Simulation summary

When the (010) surface plane of CoFe₂ (Fmmm) (slab thickness = 9.9 Å) is calculated with r2SCAN meta-GGA, the DOS near EF (about ±0.2 eV) is 0.541 states/eV per atom, the spin polarization around the Fermi energy is -47.84 % and the maximum local spin moment is 2.952 μB.
When the (0001) surface plane of CrSi2-type TaGe₂ (slab thickness = 9.0 Å) is calculated with DFT (PBE), the DOS near EF (about ±0.2 eV) is 0.830 states/eV per atom.
When a sheet of SnPbSe₂Te (R3m) (layer count 3) is calculated with r²SCAN+rVV10, the DOS near EF (about ±0.2 eV) is 0.281 states/eV per atom.
We ran DFT-LDA on the (11-20) surface of CoNiSi4 (R-3m) (3.8 Å film) (remark: doubtful) and found that its DOS near EF (about ±0.2 eV) is 0.501 states/eV per atom.
We ran DFT-LDA on the (111) surface plane of bcc Fe (Im3̄m) (slab thickness = 8.2 Å) and found that its DOS near EF (about ±0.2 eV) is 1.181 states/eV per atom, its spin polarization around the Fermi energy is 7.76 % and its maximum local spin moment is 2.924 μB.
We ran DFT-LDA on a (10-10) film of Sn₂CdAu (film thickness ~12 Å, plane indexed on the ordered lattice, Sb replacing the outermost Sn atoms) (remark: doubtful) and found that its DOS near EF (about ±0.2 eV) is 0.439 states/eV per atom.
We ran DFT (PBE) on the (001) surface plane of Cu₂As (P4/nmm) (slab thickness = 17.8 Å) and found that its DOS near EF (about ±0.2 eV) is 0.415 states/eV per atom.
We ran r²SCAN+rVV10 on a sheet of NbSSe (R3m) (layer count 2) and found that its DOS near EF (about ±0.2 eV) is 0.901 states/eV per atom.